First-principles data

Within DFT-r2SCAN, the (110) surface of YScIn2N4 in P4mm (11.7 Å film) is found to have an electron affinity of 2.9 eV.
a (100)-oriented Pb$_{2}$Sn$_{2}$S$_{3}$Te surface in P$\bar{1}$, no. 2 (20.7 Å film) was studied in r²SCAN+rVV10 (remark: doubtful: the cells may differ in a second way, such as a distortion that only some of them made, so their differences needn't come from the stated change), where its electron affinity equals 4.4 eV.
Within DFT-PBEsol, the (010) surface of Sr2ZnPBi in P21/m (6.7 Å film) is found to have an electron affinity of 3.1 eV.
a (11$\bar{2}$0)-oriented ScCuOS surface in R$\bar{3}$m, no. 166 (5.4 Å film) was studied in DFT-r2SCAN, where its electron affinity equals 3.3 eV.
The (010) surface of BeCdSe2 in Pna21 (11.9 Å film) was studied in HSE12s, where its electron affinity equals 3.3 eV.
A 2D form of Mg$_{2}$SeI$_{2}$ was studied in DFT-PBEsol, where its electron affinity equals 3.5 eV.
Within DFT-PBEsol, a (100)-oriented Cd$_{3}$STe$_{2}$ surface in Imm2, no. 44 (11.1 Å film) is found to have an electron affinity of 4.1 eV.
A neutral Sn-on-Ti antisite in a sheet of SnTiO3 (30-atom cell) was studied in HISS, where its electron affinity equals 2.8 eV.
Within DFT-r2SCAN, a 2D form of CuGeO$_{3}$ is found to have an electron affinity of 5.7 eV.
a (311)-oriented MoO$_{2}$ surface in Fm$\bar{3}$m, no. 225 (8.9 Å film) was studied in TASK, where its electron affinity equals 3.7 eV.
Within r²SCAN+rVV10, the (100) surface of ZrS2 in P21/m (14.4 Å film) is found to have an electron affinity of 4.9 eV.
A 2D form of SnGeSTe in Pm, no. 6 (1 layer) was studied in HISS (remark: doubtful), where its electron affinity equals 4.2 eV.
A sheet of CoCl3 in P-31m (3 layers) was studied in rVV10, where its electron affinity equals 5.7 eV.
Within DFT-HSE06, a (100)-oriented Hg$_{2}$ZnO$_{3}$ surface in Cmc2$_{1}$, no. 36 (15.8 Å film) is found to have an electron affinity of 4.9 eV.
Within DFT-HSE06, the (10-10) surface of 2H-CuAlO2 in P63/mmc (7.4 Å film) is found to have an electron affinity of 2.7 eV.
Within DFT-HSE06, the (001) surface of CuZrF6 in C2/m (4.1 Å film) (remark: doubtful) is found to have an electron affinity of 6.1 eV.
Within DFT (LDA), a (11$\bar{2}$0)-oriented Rb$_{2}$NaAs surface in P6$_{3}$/mmc, no. 194 (10.8 Å film) is found to have an electron affinity of 2.7 eV.
Within DFT (LDA), a (11$\bar{2}$0)-oriented ordered In$_{0.25}$Al$_{0.75}$Sb surface in R3m, no. 160 (11.1 Å film) is found to have an electron affinity of 4.2 eV.
Within optB88-vdW, the (10-11) surface of SnGe in P63/mmc (10.9 Å film, hydrogen-capped) is found to have an electron affinity of 3.8 eV.
a (11$\bar{2}$0)-oriented InZnVF$_{6}$ surface in P312, no. 149 (5.3 Å film) was studied in PBEsol+U, where its electron affinity equals 3.0 eV.
a (110)-oriented CsLiSeO$_{4}$ surface in F$\bar{4}$3m, no. 216 (14.4 Å film) was studied in TM, where its electron affinity equals 2.6 eV.
Within HISS, the (11-20) surface of GaAl3As3Sb in P3m1 (4.1 Å film) is found to have an electron affinity of 3.5 eV.
Within HSE06+D3, a 2D form of PbFCl-type BiOBr (1 layer) is found to have an electron affinity of 4.5 eV.
a (110)-oriented ScCuSnS$_{3}$ surface in Cmc2$_{1}$, no. 36 (7.2 Å film) was studied in DFT-PBEsol, where its electron affinity equals 4.0 eV.
The (001) surface of CoPTe in P213 (11.5 Å film) was studied in DFT-PBEsol, where its electron affinity equals 4.7 eV.
a (100)-oriented Rb$_{2}$PdH$_{4}$ surface in P4$_{2}$/mnm, no. 136 (11.6 Å film) was studied in r²SCAN+D3(BJ), where its electron affinity equals 1.3 eV.
a (111)-oriented Cs$_{2}$MnBr$_{6}$ surface in Fm$\bar{3}$m, no. 225 (12.2 Å film) was studied in DFT-HSE06, where its electron affinity equals 5.4 eV.
Within DFT-PBEsol, a (11$\bar{2}$0)-oriented In$_{4}$AlN$_{3}$P$_{2}$ surface in R3m, no. 160 (5.5 Å film) is found to have an electron affinity of 4.5 eV.
Within N12-SX, a neutral Te vacancy (site 2 of 2) in a sheet of Mo2SSeTe2 (36 atoms per supercell) (remark: doubtful) is found to have an electron affinity of 3.9 eV.
Within DFT-PBEsol, a neutral S-on-Se antisite defect (SSe) (3-fold site) in a sheet of Sb$_{6}$S$_{4}$Se$_{2}$Te$_{3}$ (30-atom cell) (remark: doubtful) is found to have an electron affinity of 4.5 eV.
a (100)-oriented Pb$_{3}$Sn$_{2}$Se$_{5}$ surface in Immm, no. 71 (8.5 Å film) was studied in r²SCAN+rVV10, where its electron affinity equals 3.5 eV.
Within mTASK, the (001) surface of BaCuAs in P213 (6.6 Å film) is found to have an electron affinity of 0.6 eV.